{"compound": "MoFe2Pt3", "space_group": "P4/mmm", "system": "-2.4% biaxial strain in the (001) plane, other dimensions held", "method": "DFT-PBEsol", "mean NN distance [Å]": 2.627, "shortest bond length from Fe to its first coordination sphere [Å]": 2.617, "largest Fe–ligand distance in the first coordination shell [Å]": 2.645}
{"compound": "fergusonite LaNbO₄", "space_group": "C2/c, #15", "system": "applied [100]–[010] shear of +1.5%", "method": "DFT-HSE06", "mean NN distance [Å]": 1.961, "shortest bond length from Nb to its first coordination sphere [Å]": 1.839, "largest Nb–ligand distance in the first coordination shell [Å]": 1.894}
{"compound": "Cu5Au2Al", "space_group": "I4/mmm", "system": "on the lattice of Cu5Zn2Al", "method": "DFT-r2SCAN", "mean NN distance [Å]": 2.511, "average distance from the Au site to its 12 nearest neighbors [Å]": 2.657}
{"compound": "SrMnCl4", "space_group": "P2/m", "system": "spins 120° spiral", "method": "rev-vdW-DF2", "mean NN distance [Å]": 2.611}